With ωB97X-D3(BJ), we obtain for the transition state of the oxygen-transfer reaction IrH(PF3)3 + N2O → IrH(O)(PF3)3 + N2 in the gas phase (triplet path, step 1 of 2) a magnitude of the imaginary frequency of 660 cm-1, a total Hirshfeld charge on the first reactant's atoms of 0.08 e and a net spin population on the first reactant's atoms of 1.66.

With r2SCAN ΔSCF on r2SCAN+rVV10 geometries, we obtain for an O atom (bonded to H and C, and to Si of the surface) of intact adsorbed tBuOH on bare CoSi2(111), ending in a Si-Co-Si trilayer (coverage 0.91 per nm²) (remark: not checked against measurements) a core-level O 1s binding-energy shift (relative to O bonded to H and C in gaseous tBuOH, after adding the adsorbate-free surface's work function) of 0.45 eV, an initial-state part of the O 1s shift (relative to O bonded to H and C in gaseous tBuOH, after adding the adsorbate-free surface's work function) of 3.60 eV and a final-state (screening) part of the O 1s shift (relative to O bonded to H and C in gaseous tBuOH, after adding the adsorbate-free surface's work function) of -3.15 eV.

With LDA, we obtain for strontium and titanium co-doped GaN, rocksalt phase, at 4.17% and 4.17% of the cation sites, respectively (stress-free, one quasi-random Ga44Sr2Ti2N48 cell) (remark: the same calculation in HSE06 missed its lab check) a computed band gap (counting any defect levels) of 0.57 eV.

Calculations on a surface Pt atom (bonded to 9 Pt, and to C of the adsorbate; 0.2 Å above the adsorbate-free surface's top heavy atom) beside reacted SiMe3(NHSiMe3) (split into C5H16NSi2 (on Pt) and CH3 (on Pt)) on bare Pt(111) (coverage 0.94 per nm²) with r2SCAN on r2SCAN+rVV10 geometries (remark: other products may be lower) yield a Bader charge of Pt (ground state) of 0.05 e and a Bader charge of Pt (with the core hole, counting its charge) of 0.08 e.

With ωB97M-V/SMD//B3LYP-D4, we obtain for TS2 for aqueous cleavage of the Si-Si bond of Si(SiH3)F2-SiH3 (silicon cluster model) by HF2⁻ (no further explicit waters, etchant at 1 mol/L, associative path; at this point: Si-Si breaks and H transfer) a Si-Si Wiberg bond order (bond to the leaving group) of 0.41, an intrinsic atomic orbital charge on the central Si of 1.51 e and an intrinsic atomic orbital charge on the leaving Si of -0.09 e.

Calculations on the band of the symmetric C-H stretch of CH2 bonded to C and Ru (2 modes per cell) at the reacting site after the step O-H* + Ru(EtCp)(dmpd) → O-Ru(dmpd)* + EtCpH (dmpd = 2,4-dimethylpentadienyl) on alpha-cristobalite SiO2 (101) surface carrying 4.9 × 10¹⁴ single silanols/cm² (1.6 nm² cell) with rev-vdW-DF2 (remark: not checked against measurements; the product may have lower forms) yield an infrared intensity (per cell, field normal to the surface) of 0.6 km/mol.

With rev-vdW-DF2, we obtain for the reaction Ir(acac)2* → Ir(acac)* + acac* on Ir(100) (acac: acetylacetonate) (remark: this method puts whole depositions too far uphill) a reaction energy (each species adsorbed separately) of -0.37 eV.

Calculations on the gas-phase ligand exchange Mo((CH3)3CN)2(N(CH3)2)2 + BH3 → MoH((CH3)3CN)2(N(CH3)2) + BH2N(CH3)2 with r2SCAN-D4//ωB97X-D3(BJ) (remark: not checked against measurements) yield a transition-state enthalpy at 298 K (relative to the separated reactants, singlet path, step 2 of 2) of -106.6 kJ/mol.

With rev-vdW-DF2, we obtain for SiH3CH3 on the Si-terminated (112) surface of tetragonal MoSi2 bearing 6.5 CH3 species per nm² (1.24 nm² cell) (remark: the surface itself rearranges; the layer rearranges into a lower form than its reference; may include a further rebuilding of the surface) a net Bader charge on the adsorbate of 0.00 e, a work function change on adsorption of 0.06 eV and a highest harmonic wavenumber of the adsorbate of 3026 cm-1.

With r2SCAN+rVV10, we obtain for the reaction HfCl4* → Hf vacancy + HfCl4(g) at a top Hf atom (originally bonded to 6 F; already out on the surface, 6.3 Å from its lattice site) on fluorine-terminated m-HfO2(-111) with a F surface density of 18.3 nm⁻² (in a rebuilt form of the surface, 1.31 nm² cell) (remark: not checked against measurements; a state may be metastable; includes a rearrangement of the surface; the surface has many rebuilt forms, and lower ones may exist; the surface is metastable, as it has a lower form) a desorption energy of the etch product of 2.16 eV.

With HSE06 on r2SCAN+rVV10 geometries, we obtain for polar orthorhombic (Pca21) ZrO2 with Si on 3.12% of the cation sites and Ti on 3.12% of the cation sites (stress-free, one quasi-random Zr30SiTiO64 cell, uniform polarization reversal with oxygen crossing the cation planes, through Pbcm) (remark: the polar phase is strongly distorted) a computed band gap (at the transition state) of 4.81 eV.

Calculations on C at a vacancy trap on the Si sublattice of ZrSi2 [Cmcm, no. 63] (the lowest of the inequivalent Si sites) with PBEsol on rescaled r2SCAN geometries (remark: not checked against measurements) yield a log10 of the vacancies per host atom needed to trap half of the C (100 °C) of -25.6, a log10 of the vacancies per host atom needed to trap half of the C (400 °C) of -14.7 and a log10 of the vacancies per host atom needed to trap half of the C (800 °C) of -9.6.

Calculations on a Cu-for-La substitution in A-type La2O3 (charge -1, spin 1/2, about Cs symmetry, nucleus: O with 1 Cu at 1.93 Å and 3 La at 2.37 to 2.49 Å, 1.93 Å from the atom with the most spin, mean of 2 alike) with r2SCAN on HSE06 geometries yield a quadrupole coupling eQVzz/h of ¹⁷O of -3.47 MHz and a net spin on the atom (in its Voronoi cell) of 0.081 electrons.

With ωB97M-V/SMD//B3LYP-D4 with no outer waters, we obtain for aqueous-phase [Rh(C2H3N3)(H2O)5]3+ (octahedral, singlet, ligand bound by 1 ring N, protonated at ring N; ligand, in any protonation state: 1,2,4-triazole) a Wiberg bond order from Rh to the ligand's ring N of 0.51, a lowest Wiberg bond order from Rh to water of 0.29 and a highest Wiberg bond order from Rh to water of 0.38.

Calculations on an N atom (bonded to 3 Si at 1.71 to 1.77 Å; 5.1 Å from the defect's centre; 3.9 Å into the amorphous Si3N4 from the interface at the metal face (0001) of Al0.25Ga0.75N) at an N vacancy (charge +1; 1.2 Å into the amorphous Si3N4 from the interface at the metal face (0001) of Al0.25Ga0.75N) in a stack of Si3N4/Al0.25Ga0.75N stack with interfaces on the polar Al0.25Ga0.75N faces with HSE06 ΔSCF (remark: atoms' shifts narrowly missed their lab check; one small model of the interface) yield a core-level N 1s binding-energy shift (relative to the same atom without the defect) of 0.32 eV.

With optB88-vdW//rev-vdW-DF2, we obtain for the reaction Al(N(CH3)2)2(iPr-amd)* → Al(N(CH3)2)2* + iPr-amd* on Al/Cu-terminated θ-CuAl2(101) (iPr-amd: N,N'-diisopropylacetamidinate) (remark: the same calculation in rev-vdW-DF2 missed its lab check; the surface itself rearranges; DFT didn't follow the whole path) an activation barrier from the adsorbed reactant of 1.29 eV and an energy of the transition state relative to the gas-phase reactant of -0.83 eV.